Calculations on a Pt atom occupying a Fe lattice site in B4FeMn3 (space group Pm) (1 in 4) with DFT-HSE06 yield a DOS near EF (about ±0.4 eV) of 0.248 states/eV per atom, a near-EF spin polarization of 12.66 %, a M_tot per cell of 38.37 μ_B and a maximum local spin moment of 2.943 μ_B.
Calculations on a Mn atom occupying a Ru lattice site in Pd2RuTa (space group P4/mmm) (1 in 8) with DFT-HSE06 yield a DOS near EF (about ±0.4 eV) of 0.356 states/eV per atom, a near-EF spin polarization of -22.19 %, a M_tot per cell of 5.713 μ_B and a maximum local spin moment of 4.252 μ_B.
Calculations on Cu2P8SiSn3Zn2 (space group C2) with DFT-HSE06 yield a DOS near EF (about ±0.4 eV) of 0.299 states/eV per atom.
Calculations on HfN8Zr7 (space group P-6m2) with HSE12s yield a DOS near EF (about ±0.4 eV) of 0.210 states/eV per atom.